First-principles data

gas-phase dissociative ionization e⁻ + TiMeF3 → TiMeF2 + F⁺ + 2 e⁻ | PBE0-D3(BJ)//ωB97X-D3(BJ) (remark: not checked against measurements) | thermochemical threshold energy at 0 K: 23.33 eV
gas-phase dissociative ionization e⁻ + SnH3(vinyl) → SnH3 + C2H3⁺ + 2 e⁻ | CCSD(T)//ωB97X-D3(BJ) (remark: not checked against measurements) | thermochemical threshold energy at 0 K: 11.87 eV